Simulation summary

## triclinic Li3Hg2In3Se3S5 in P1, No. 1
TPSS results
remark: doubtful: it includes the strain energy of another functional's geometry
ΔE_mix vs. P-4 Li3Hg2In3Se8 and P-4 Li3Hg2In3S8: 6.466 meV/atom